formula & case & functional & d(C–H) at the TS (bond formed) [Å] & TS bond length of the N–H bond that is cleaved [Å] & lower bound on the size of the imaginary frequency along the reaction coordinate at the TS [cm-1] \\
\hline
H-covered GaN(000-1) & reaction CH3(g) + H* → CH4(g) (abstraction by a radical) at a surface N atom, H on three top atoms in four, 1.05 nm² cell & r2SCAN+rVV10 & 1.31 & 1.28 & 1482 \\